*Al(C₂H₅)₂F → *Al(C₂H₅)F + *C₂H₅ on the Al-terminated (100) facet of NiAl by RPBE//rev-vdW-DF2 (remark: no saddle, as the path falls straight to the products; the top lies below the separated reactants or products) -> E_max(proposed path) − E(adsorbed reactant) -0.03 eV, E_a,app along the proposed path (gas-phase reactant as reference) -1.12 eV